| crystal | case | method | remark | quadrupole coupling C_Q of ¹¹⁵In [MHz] |
|---|---|---|---|---|
| a-InGaZnO₄ model prepared by cooling at 270 K/ps | In atom (bonded to 6 O at 2.12 to 2.32 Å), defect-free quenched configuration #8 | HSE06 on r2SCAN geometries | such values missed their lab check, which had only other elements; a learned potential made the glass; the sign means little, as η is near 1 | -93 |